Zr$_{2}$HfN$_{4}$ (Pnma) / r²SCAN / net moment: 0.00 μB/atom
Cu2Zr2O5 (P21/c) / r²SCAN / net moment: 0.00 μB/atom
GaNa$_{3}$As$_{2}$ (Ibam) / r²SCAN / net moment: 0.00 μB/atom
Ca3Sc (P-3) / r²SCAN / net moment: 0.00 μB/atom
InNiCr$_{2}$ (P2$_{1}$/m) / r²SCAN / net moment: 0.00 μB/atom
Mg$_{4}$Y$_{2}$C$_{3}$Se (P$\bar{3}$m1) / r2SCAN+rVV10 / net moment: 0.00 μB/atom
CaFe2Si2 (I4/mmm) / r²SCAN / net moment: 0.00 μB/atom
Ca$_{5}$P$_{3}$ (C2/m) / r2SCAN+rVV10 (remark: the magnetic order is undecided) / net moment: 0.12 μB/atom
Ti2Zn3Si (Fmmm) / PBEsol / net moment: 0.00 μB/atom
WAlBaNaO$_{6}$ (P1) / r²SCAN / net moment: 0.00 μB/atom
TcCCl7 (C2/m) / r2SCAN+rVV10 / net moment: 0.00 μB/atom
Ru$_{2}$Ni$_{2}$La$_{2}$PbBaO$_{12}$ (R3) / r²SCAN / net moment: 0.00 μB/atom
Fe3InO6 (Ia-3) / r2SCAN+U / net moment: 0.00 μB/atom
Mo$_{2}$TiN$_{4}$ (C2/m) / r²SCAN / net moment: 0.00 μB/atom
AgBiI (P-3m1) / optB86b-vdW / net moment: 0.00 μB/atom
CuHf$_{2}$Si$_{3}$ (Amm2) / r²SCAN / net moment: 0.00 μB/atom
LiScMg2Cr4Si4 (Pm) / r²SCAN / net moment: 1.25 μB/atom
SnNiCoSc (F$\bar{4}$3m) / PBEsol (remark: the magnetic order is undecided) / net moment: 0.00 μB/atom
AuPdGd$_{2}$Se$_{5}$ (P$\bar{4}$m2) / r2SCAN+rVV10 (remark: the magnetic order is undecided) / net moment: 0.00 μB/atom
MgCaTe$_{2}$ (R$\bar{3}$m) / r2SCAN+rVV10 / net moment: 0.00 μB/atom
GaGeSi$_{2}$N$_{5}$ (P2$_{1}$/m) / r²SCAN / net moment: 0.00 μB/atom
Zr$_{2}$NiLa$_{4}$N$_{7}$ (Immm) / r²SCAN / net moment: 0.07 μB/atom
Sr2ZrSe4 (Pbam) / r2SCAN+rVV10 / net moment: 0.00 μB/atom
TiBaAs$_{2}$ (P4/nmm) / r²SCAN / net moment: 0.00 μB/atom